Formula  Space group  System  Theory  Result
NaNdO2  I41/amd  (001) surface, 5.3 Å film  hybrid DFT (HSE06)  largest single-site spin moment (m_max) 2.826 Bohr magnetons
Ta3W2Mo  P3m1, no. 156  -  DFT (r2SCAN)  volume per atom 16.7 Å³/atom
Sc5Pt4Zn  P4/mmm, no. 123  -  DFT (PBEsol)  formation energy -1.05 eV/atom
Bi2In2STe5  P2/m, no. 10  -  rev-vdW-DF2  volume per atom 31.5 Å³/atom
LaRh2P2  I4/mmm, no. 139  (100) surface plane, 8.3 Å slab  optB88-vdW  workfunction 3.89 eV
hcp Co  -  Li_Co, site fraction 1/36  DFT (r2SCAN)  substitution energy 0.90 eV
In2TeS4  I4/m, no. 87  (100) surface plane, 3.6 Å slab  PET-OMat-S (machine-learned potential)  E_surf 0.31 J m-2
Hf3S2SeTe3  Cm, no. 8  -  OFR2  DOS near E_F (about ±0.4 eV) 0.160 states/eV per atom